formula, symmetry, system, method, remark, result
alpha-GeTe, -, interstitial Mn atom (Mn_{i}), r2SCAN+rVV10 with HSE06 band edges, a lower state may be missing; a further charge may be stable; this method missed its lab check, most positive stable charge state 2 e; lower limit of the stable charge states 0.00 e
Aurivillius-phase SrBi2Ta2O9, Cmc21, "Ca on Sr's site, with the pure elements as reservoirs", r2SCAN with HSE06 band edges, not checked against measurements, midgap formation energy 0.11 eV; lowest-formation-energy charge state at midgap 0.00 e
rutile-structured TiO2 with 2 aluminum substituted for titanium and 1 missing oxygen atom per 8 formula units, -, "lowest-energy arrangement considered, (100) film with in-plane lattice parameters fixed to those of RuO2, SG P1, axes as in ideal rutile", PBEsol, not checked against measurements; functionals give different space groups, unit-cell dimension a 4.481 angstrom; b 4.467 angstrom; lattice constant c 3.094 angstrom; V/Z 30.95 Å³; largest cell-angle deviation Δθ_max from 90° 1.8 °
reaction CoCp2(g) + AlH(CH3)2(g) → CoAl(s) + 4 CH3CCH(g) + 1/2 H2(g), -, -, optB88-vdW//rev-vdW-DF2, "this method missed its lab check, putting depositions too far uphill", "ZPE-uncorrected reaction energy (electronic energies only) 3.88 eV; free energy change of the reaction at 200 °C, 1 bar of each gas 1.87 eV; free energy change of the reaction at 300 °C, 1 bar of each gas 1.48 eV; free energy change of the reaction at 400 °C, 1 bar of each gas 1.09 eV"
"CoSi2(111) (bare, Si-Co-Si termination)", -, "surface Co atom (bonded to H and 7 Si; 0.5 Å below the adsorbate-free surface's top heavy atom) beside reacted SiH4 (split into SiH3 (on Co) and H (on Co and Si)), surface coverage 0.91 nm⁻²", r2SCAN+rVV10, other products may be lower, Co–H bond length 1.60 angstrom; smallest bond length d(Co–Si) 2.25 angstrom; Co-Si bond length (max) 2.37 angstrom
one Si atom filling a monovacancy 3.9 Å beneath the Pd(100) surface, -, -, r2SCAN+rVV10 on rescaled rev-vdW-DF2 geometries, the same calculation in rev-vdW-DF2 missed its lab check on pure metals, reaction energy ΔE for host + Si(s) → Si-substituted host + Pd(s) -2.05 eV
the reaction CH3N(CH3)CH2CHN(CH2)CH3* → CH3N(CH3)CH2CHN(CH2)CH2* + H* on Si-terminated NiSi2(111), -, -, r2SCAN+rVV10//rev-vdW-DF2, "the same calculation in rev-vdW-DF2 missed its lab check; the barrier may be too low, as DFT didn't follow the whole path", reaction barrier measured from the adsorbed reactant 0.79 eV
amorphous InGaZnO4 of low density (5.53 g/cm³), -, "O atom (bonded to 1 In, 1 Ga and 1 Zn; 3.94 Å from the defect) at interstitial H (charge -1; as H on metal; nearest metals Ga at 1.6 Å, In at 2.5 Å, In at 2.5 Å, Zn at 2.6 Å and Ga at 2.6 Å)", r2SCAN, "not checked against measurements; a learned potential made the glass; usually not the lowest form at this charge; without the cell's charged background, about 0.2 eV higher per unit of positive charge; with the core hole its sign may differ", "O 1s binding energy shift without final-state effects, relative to the O average in the defect-free film -0.14 eV; initial-state O 1s core-level binding energy shift relative to the same atom in the defect-free structure 0.04 eV"
the reaction MoH2Cp2* + H* → MoHCp2* + H2* on Si-terminated Mo3Si(110), -, -, r2SCAN+rVV10//rev-vdW-DF2, this method puts whole depositions too far uphill, reaction energy for separately adsorbed reactants and products -0.38 eV
"aqueous conversion of [Zr(H3SiO4)2(OH)2(H2O)3] (pentagonal bipyramidal, singlet, ligand bound by 2 O, protonated at O ×6) to [Zr(H3SiO4)2(OH)2(H2O)] (trigonal bipyramidal, singlet, ligand bound by 2 O, protonated at O ×6)", -, "balanced by liquid water; ligand, in any protonation state: silicate", r2SCAN-D4/SMD//B3LYP-D4 with no outer waters, not checked against measurements, standard Gibbs energy difference (products − reactants) at 25 °C -1.2 kJ/mol
β-Si3N4(10-10) with 4.5 NH2 and 4.5 NH per nm², -, "etch step (*N)3Si(OH) + H2O(g) → (*N)2Si(OH)2 + *NH (H2O breaking the Si-N back bond), 1.32 nm² cell", HSE06-D3(BJ)//r2SCAN+rVV10 with a CCSD(T) cluster correction, not checked against measurements, E_ads of the reactant (negative if bound) -0.59 eV
"Si2Cl6 on the 2×1 Si(100) surface, each dimer half OH- and half H-terminated, with the OH ends all on one side of the row", -, "adsorbed as the whole molecule, 0.85 per square nanometre", RPBE-D3//r2SCAN+rVV10, not checked against measurements, ΔE_ads (negative means binding) -0.49 eV